First-principles data

compound & system & method & remark & smallest bonded In–O distance [Å] & largest bond length d(In–O) [Å] & shortest surface–adsorbate In–F distance [Å] & longest In–F(ads) bond length [Å] \\
\hline
hydroxylated bixbyite In2O3(111), with 3.4 bridging OH per nm² & surface In atom (bonded to 4 O, and to 2 F of the adsorbate; 1.7 Å below the adsorbate-free surface's top heavy atom) beside reacted MoF6 (split into F5MoO (with O from the slab, on In) and F (on In)), coverage 0.56 per nm² & r²SCAN+rVV10 & other products may be lower & 2.07 & 2.20 & 2.11 & 2.28 \\